wolframite nickel(II) tungstate, Y-on-W substitution, substitution level 1/4 by PBEsol+DMFT (remark: not the ground state) -> max. long-lived d moment (PM state) 1.806 μ_B, maximum short-time (τ = 0) d-shell moment 1.865 μ_B